Computed values

Crystal  Space group  System  Theory  Remark  Result
ZrSiO4  I41/amd  Al on Si's site next to P on Si's site, charge 0, atom: O with 1 P at 1.54 Å and 2 Zr at 2.22 to 2.37 Å, 1.5 Å from the defect  DFT (r2SCAN)  -  ground-state q_Bader(O) -1.49 e; change in O Bader charge relative to the perfect crystal -0.01 e
monoclinic hafnium oxide  No. 14  complex formed by a niobium-for-hafnium substitution and an aluminum-for-hafnium substitution (Nb_Hf–Al_Hf), charge 0, atom: O with 1 Al at 2.02 Å, 1 Nb at 2.05 Å and 1 Hf at 2.13 Å, 2.0 Å from the defect  DFT (r2SCAN)  -  ground-state q_Bader(O) -1.33 e; change in O Bader charge relative to the perfect crystal -0.04 e
bare (111)-oriented platinum surface  -  O atom (in C5MoO5; bonded to C; O-C 1.16 Å; one of 3 alike) of reacted Mo(CO)6 (split into C5MoO5 (on Pt) and CO (on Pt)), 0.94 nm⁻² coverage  r²SCAN on r²SCAN+rVV10 geometries  other products may be lower  Bader atomic charge q(O) in the electronic ground state -1.12 e; final-state partial charge on O from Bader analysis, including the charge of the core hole -0.73 e; core-hole-induced increase in the adsorbate's Bader electron count (overestimates CT) 0.85; range of initial-state O 1s core-level shifts among like atoms (max − min) 0.06 eV
α-Al2O3 (0001) (hydroxylated, bridging OH: 15.3 nm⁻²)  -  surface O atom (bonded to 2 Al, and to Al of the adsorbate; accepting an H bond from O; 0.1 Å above the adsorbate-free surface's top heavy atom) beside the adsorbed product of the step O-H* + AlH3(NEtMe2) → O-AlH2(NEtMe2)* + H2, 0.73 nm⁻² coverage  r²SCAN on r²SCAN+rVV10 geometries  the product may have lower forms  Bader atomic charge q(O) in the electronic ground state -1.64 e; final-state partial charge on O from Bader analysis, including the charge of the core hole -0.93 e
monoclinic zirconia  -  complex formed by a vacant oxygen site and a scandium-for-zirconium substitution (Vac_O–Sc_Zr), charge +1, on the O site with 3 Zr at 2.05 to 2.16 Å, atom: O with 2 Zr at 2.01 to 2.12 Å and 1 Sc at 2.14 Å, 2.1 Å from the defect  DFT (r2SCAN)  -  ground-state q_Bader(O) -1.31 e; change in O Bader charge relative to the perfect crystal -0.01 e
β-Ga2O3  C2/m  Ti on Ga's site next to Zn on Ga's site, charge 0, on the Ga site with 6 O at 1.94 to 2.07 Å, atom: O with 1 Ti at 1.82 Å, 1 Ga at 1.85 Å and 1 Zn at 2.14 Å, 1.8 Å from the defect  DFT (r2SCAN)  -  ground-state q_Bader(O) -1.20 e; change in O Bader charge relative to the perfect crystal 0.10 e
hydroxylated wurtzite ZnO(0001) (5.6 bridging OH/nm²)  -  surface O atom (bonded to H and Zn, and to Al of the adsorbate; donating an H bond to O; 0.5 Å above the adsorbate-free surface's top heavy atom) beside the adsorbed product of the step O-H* + AlMe2(OiPr) → O-AlMe(OiPr)* + CH4, 0.92 nm⁻² coverage  r²SCAN on r²SCAN+rVV10 geometries  the slab has an unscreened polarization field; the product may have lower forms  Bader atomic charge q(O) in the electronic ground state -1.47 e; final-state partial charge on O from Bader analysis, including the charge of the core hole -0.89 e
amorphous Ta2O5 with a surface OH density of 4.7 nm⁻²  -  O atom (in C4H14N2OZr; bonded to H and Zr; accepting an H bond from O, donating an H bond to O) of the adsorbed product of the step O-Zr(NMe2)3* + H2O → O-Zr(NMe2)2(OH)* + HNMe2 (earlier: Zr(NMe2)4 binds at O-H and loses NMe2 as HNMe2), 0.79 nm⁻² coverage  r²SCAN on r²SCAN+rVV10 geometries  one small patch, and a learned potential made the glass; the surface is metastable, as it has a lower form; one NMe2 had taken a further hydrogen beforehand, which the equation doesn't show; the product may have lower forms  Bader atomic charge q(O) in the electronic ground state -1.27 e; final-state partial charge on O from Bader analysis, including the charge of the core hole -0.80 e; core-hole-induced increase in the adsorbate's Bader electron count (overestimates CT) 0.20
low-cristobalite SiO2 (101) facet terminated by single silanols at 4.9/nm²  -  O atom (in C3MnO3; bonded to C; one of 3 alike) of the adsorbed product of the step O-H* + Mn(MeCp)(CO)3 → O-Mn(CO)3* + MeCpH, 0.61 nm⁻² coverage  r²SCAN on r²SCAN+rVV10 geometries  the product may have lower forms  Bader atomic charge q(O) in the electronic ground state -1.16 e; final-state partial charge on O from Bader analysis, including the charge of the core hole -0.68 e; core-hole-induced increase in the adsorbate's Bader electron count (overestimates CT) 0.22; range of initial-state O 1s core-level shifts among like atoms (max − min) 0.15 eV
bixbyite yttrium oxide  -  complex formed by an oxygen self-interstitial and an aluminum-for-yttrium substitution (O_i–Al_Y), q = 0, 6-fold coordinated Y site, host Y–O bond lengths 2.25–2.33 Å  DFT (r2SCAN)  -  Bader charge of one O atom 1.0 Å from the defect center -0.82 e; Bader charge of one O atom 2.0 Å from the defect center -1.52 e; Bader charge of one O atom 2.2 Å from the defect center (lower value of the 2 types at that distance) -1.55 e; Bader charge on a single O atom at 2.2 Å from the defect centre, the higher of 2 distinct values there -0.81 e; Bader charge of one O atom 2.3 Å from the defect center -1.51 e; Bader charge of one O atom 2.7 Å from the defect center (lower value of the 2 types at that distance) -1.56 e
amorphous Al2O3 between W(110) electrodes with 6.2 more O per nm²  -  O atom (bonded to 4 Al at 1.83 to 2.09 Å; 4.0 Å from the defect's centre; 3.8 Å into the amorphous Al2O3 from the electrode's outer plane) at an O vacancy (3.8 Å into the amorphous Al2O3 from the electrode's outer plane) in a stack  DFT (r2SCAN)  one small model of the interface; the stack has a lower, rebuilt form; includes a wider rearrangement of the stack; a lower structure may be missing  net atomic charge of O from Bader analysis of the ground state -1.73 e; electron gain Δn at the core-hole site (bands within ~1 eV of EF) 0.01
a-HfO2/a-SiO2 between TiN(001) electrodes with 1.7 extra O atoms per nm²  -  O atom (bonded to 3 Hf at 2.07 to 2.45 Å and 1 Ti at 2.10 Å; 3.3 Å from the defect's centre; 2.0 Å into the amorphous HfO2 from the electrode's outer plane) at interstitial H (4.0 Å into the amorphous HfO2 from the electrode's outer plane) in a stack  DFT (r2SCAN)  one small model of the interface; the stack has a lower, rebuilt form; includes a wider rearrangement of the stack  net atomic charge of O from Bader analysis of the ground state -1.37 e; electron gain Δn at the core-hole site (bands within ~1 eV of EF) 0.00
hafnon (hafnium silicate)  -  complex formed by a titanium-for-hafnium substitution and a nitrogen-for-oxygen substitution (Ti_Hf–N_O), q = -1  DFT (r2SCAN)  -  Bader charge of one O atom 2.2 Å from the defect center -1.46 e; average net Bader charge of 4 oxygen atoms at a distance of 2.4 Å from the defect centre -1.46 e; Bader charge of one Si atom 2.5 Å from the defect center 3.15 e; Bader charge of one Hf atom 2.7 Å from the defect center 2.70 e; Bader charge of one O atom 3.1 Å from the defect center -1.48 e; Bader charge of one O atom 3.2 Å from the defect center -1.48 e
OH/H2O-terminated AlN(0001) (3:1, one adsorbate on each top Al atom)  -  surface O atom (bonded to H and Al, and to Hf of the adsorbate; donating an H bond to O; 0.1 Å above the adsorbate-free surface's top heavy atom) beside intact adsorbed Hf(NMe2)4, 1.00 nm⁻² coverage  r²SCAN on r²SCAN+rVV10 geometries  the slab has an unscreened polarization field; the surface is metastable, as it has a lower form; at best metastable, as a reacted form is lower  Bader atomic charge q(O) in the electronic ground state -1.51 e; final-state partial charge on O from Bader analysis, including the charge of the core hole -0.92 e
orthorhombic nickel monosilicide  No. 62  interstitial oxygen (O_i) diffusion, at the top of the highest barrier on the 3D diffusion pathway, 1 Si and 2 Ni neighboring O  DFT (r2SCAN)  -  net Bader charge of oxygen -1.45 e; V_Bader(O) 9.6 Å3
(OH + H)/Si0.5Ge0.5(100) (Si–OH and Ge–H on each dimer, alternate sides of the row)  -  O atom (bonded to Ru, and to Si of the surface; one of 2 alike) of intact adsorbed RuO4, 0.82 nm⁻² coverage  r²SCAN on r²SCAN+rVV10 geometries  one random arrangement of the alloy; at best metastable, as a reacted form is lower; a bond of the surface opens  Bader atomic charge q(O) in the electronic ground state -1.15 e; range of initial-state O 1s core-level shifts among like atoms (max − min) 0.15 eV
clean In0.5Ga0.5As(110)  -  O atom (bonded to O, and to As of the surface) of intact adsorbed O2, 0.69 nm⁻² coverage  r²SCAN on r²SCAN+rVV10 geometries  the alloy is an ordered stand-in; a bond of the surface opens  Bader atomic charge q(O) in the electronic ground state -0.60 e
quartz-type germanium dioxide  -  complex formed by an yttrium-for-germanium substitution and a fluorine-for-oxygen substitution (Y_Ge–F_O), q = 0  DFT (r2SCAN)  -  Bader charge of one O atom 3.2 Å from the defect center -1.27 e; average net Bader charge of 2 oxygen atoms at a distance of 3.4 Å from the defect centre -1.25 e; average net Bader charge of 2 oxygen atoms at a distance of 3.6 Å from the defect centre -1.25 e; Bader charge of one Ge atom 3.6 Å from the defect center 2.48 e; average net Bader charge of 2 germanium atoms at a distance of 4.0 Å from the defect centre 2.50 e; Bader charge of one Ge atom 4.2 Å from the defect center 2.49 e
clean Cu2O(111)  -  O atom (bonded to C; one of 5 alike) of intact adsorbed Mo(CO)6, 0.81 nm⁻² coverage  r²SCAN on r²SCAN+rVV10 geometries  another termination may be more stable; the surface is metastable, as it has a lower form; partly dissociated, with a bond stretched by over 18%; includes a rearrangement of the slab; a bond of the surface opens; less sure, as electrons probably drifted into a level that the hole pulls down  final-state partial charge on O from Bader analysis, including the charge of the core hole -0.70 e; core-hole-induced increase in the adsorbate's Bader electron count (overestimates CT) 0.35
hexagonal lanthanum oxide  No. 164  complex formed by a nitrogen-for-oxygen substitution and a hafnium-for-lanthanum substitution (N_O–Hf_La), q = 0, 4-fold coordinated O site, host O–La bond lengths 2.37–2.45 Å  DFT (r2SCAN)  -  average net Bader charge of 3 oxygen atoms at a distance of 2.2 Å from the defect centre -1.36 e; average net Bader charge of 3 lanthanum atoms at a distance of 2.8 Å from the defect centre 2.05 e; average net Bader charge of 3 oxygen atoms at a distance of 3.9 Å from the defect centre -1.43 e; mean Bader charge on the 3 O atoms in the lower-valued of 2 groups at 4.0 Å from the defect centre -1.43 e; Bader charge on a single O atom at 4.0 Å from the defect centre, the higher of 2 distinct values there -1.37 e; average net Bader charge of 2 lanthanum atoms at a distance of 4.2 Å from the defect centre 2.10 e
bare rutile TiO2(110)  -  surface O atom (bonded to H and 2 Ti; donating an H bond to S; level with the adsorbate-free surface's top heavy atom) beside the adsorbed product of the step H2S → SH* + H* (H2S dissociates at a bond to H), coverage 0.87 per nm²  r²SCAN on r²SCAN+rVV10 geometries  the product may have lower forms  Bader atomic charge q(O) in the electronic ground state -1.26 e; final-state partial charge on O from Bader analysis, including the charge of the core hole -0.80 e
bare (111)-oriented copper surface  -  O atom (bonded to C and Ge) of intact adsorbed Ge(OMe)4, 1.14 nm⁻² coverage  r²SCAN on r²SCAN+rVV10 geometries  at best metastable, as a reacted form is lower  Bader atomic charge q(O) in the electronic ground state -1.19 e
rhombohedral LaAlO3  R-3c  Sr on La's site next to Sr on La's site, charge 0  DFT (r2SCAN)  -  Bader charge of one O atom 5.6 Å from the defect center -1.56 e; Bader charge of one O atom 6.4 Å from the defect center -1.57 e
ordered Hf0.5Zr0.5O2  No. 7  complex formed by a vacant oxygen site and a lanthanum-for-zirconium substitution (Vac_O–La_Zr), -3 charge state, polar o-phase, Hf and Zr ordered on alternate (001) planes, O site with O–Zr = 2.04–2.16 Å (×2) and O–Hf = 2.13 Å (×1)  DFT (r2SCAN)  the vacancy's electrons may be shared out unevenly  Bader charge of one O atom 3.5 Å from the defect center -1.38 e; Bader charge of one O atom 3.6 Å from the defect center -1.35 e; Bader charge of one Zr atom 4.0 Å from the defect center 2.53 e